Computed values

Crystal	System	Method	Remark	Band position (harmonic approximation) [cm⁻¹]	Harmonic band position after H → D exchange [cm⁻¹]
otherwise H-covered Si(001)-2×1	band of the Si-Ge stretch of GeH3 bonded to Si (mixed with the motion of the slab's own bonds; one mode per cell) at the reacting site after the step Ge2H6(g) → GeH3* + GeH3* (at the two atoms of one dimer (bare Si and bare Sn)), 2.4 nm² cell	r2SCAN+rVV10	the product may have lower forms; less sure, as it couples to atoms that were held	412	415